Calculated properties

When the gas-phase dissociation RhCp(CNMe)⁺ → Rh(CNMe) + Cp⁺ (CNMe: methyl isocyanide) is calculated with ωB97M-V//ωB97X-D3(BJ) (remark: not checked against measurements), the energy of dissociation at 0 K is 5.38 eV.